crystal  symmetry  system  functional  remark  surface energy σ [J m⁻²]
karrooite (MgTi2O5)  -  (001) facet, 10.0 Å film  DFT (PBE)  doubtful: it includes the strain energy of another functional's geometry  1.04
Zn2SeTe  P3m1  (11-20) surface, 6.2 Å film  PET-OMAD-S (machine-learned potential)  -  0.29